DFT results

GaSb (P4/mmm) by DFT (PBEsol) => density of states within about 0.2 eV of the Fermi level 0.530 states/eV per atom
Al<sub>2</sub>CdS<sub>4</sub> (Fd-3m), under 1.5 GPa by HSE06@PBE => calculated smallest direct gap 3.527 eV; vs measured: Al2CdS4 (tetragonal, I-4) at ambient pressure: band gap = 4.2 eV (approximate)
Ti<sub>3</sub>ZrO<sub>8</sub> (Pmm2), in the unit cell of Hf<sub>3</sub>ZrO<sub>8</sub> by DFT (PBE) => calculated smallest direct gap 2.043 eV
HfSnO4 (Cmmm), -0.8% biaxial strain in the (100) plane by PET-OMat-S (machine-learned potential) => volume 12.5 Å³/atom
Li2PtGa (F-43m) by PET-OMAD-S (machine-learned potential) => shear modulus (Hill average) 32.79 GPa, Young's modulus (Hill average) 87.40 GPa, elastic constant C11 104.2 GPa, elastic constant C12 78.41 GPa, elastic constant C44 60.03 GPa, Poisson's ratio (Hill average) 0.333
W<sub>2</sub>S<sub>3</sub>Se (R3m) by PBE+D3(BJ) => formation energy -0.84 eV/atom
ZrTa<sub>3</sub>Si<sub>4</sub> (Pmm2) by DFT (PBE) (remark: doubtful: it includes the strain energy of another functional's geometry) => formation energy -0.28 eV/atom
TiWSe2 (P-3m1) by DFT (PBE) => calculated band gap 0.00 eV